| Formula | Space group | System | Method | Remark | Result |
|---|---|---|---|---|---|
| BiNbTi6 | Amm2 | point defect V_Ti^0 (site 2 of 4), 32-atom cell | r2SCAN | - | greatest distance moved by any host atom 0.323 Å |
| (0 0 1)-oriented BiLi9Sb2 surface | Immm | 13.9 Å film | HISS+SOC | doubtful: it includes the strain energy of another functional's geometry | surface energy per unit area 0.54 J/m2 |